According to DFT-r2SCAN, (SF3)(BF4) (space group #62) has an electronic permittivity by r2SCAN of 2.01.

According to r2SCAN+U, langasite Ba3Fe3NbSi2O14 has a density of 4.73 g/cm³ and an energy above competing phases of 3 meV/atom.

According to DFT-HSE06, GdRhTe (space group #186) has a calculated band gap of 0.00 eV.

According to mBJ, RaZn2O3 (space group #71) has a calculated excess of the least direct gap over the band gap in mBJ of 0.48 eV.

According to DFT-r2SCAN, Ta5Nb2 (space group #139) has a net moment of 0.00 μB per atom.

According to the study of adsorption in HSE06+D4 (starting from r2SCAN+rVV10's structures), SrLa2Se4(100) surface (space group #122) has an adsorption energy of CO by HSE06+D4 of -0.50 eV.

At the r2SCAN+rVV10 level, Sm2Au2Hg (space group #127) shows a volume of 23.8 Å³ per atom.

According to r2SCAN+rVV10, Mn2VO5(010) surface (space group #62) has an ionization potential of 5.51 eV.

According to DFT-r2SCAN, RhPt3Si8 (space group Pm-3m) has an energy of formation of -0.47 eV per atom.

According to DFT-r2SCAN, HfTiSb (space group Pnma) has a net moment of 0.00 μB per atom.

At the r2SCAN+rVV10 level, Ce4AsS3 (space group #139) shows an elongation of the equilibrium shape of 1.05, a flatness of the equilibrium shape of 1, a mean surface energy of the equilibrium shape of 0.94 J/m², a formation energy of a 5 nm particle of -1.989 eV per atom, a sphericity of the equilibrium shape of 0.84 and a share of the equilibrium shape on {001} of 25 %.

At the r2SCAN+rVV10 level, AuIn15Se16S8 (space group #8) shows a density of 4.45 g/cm³, an energy above competing phases of 126 meV/atom and a cohesive energy of 3.33 eV/atom.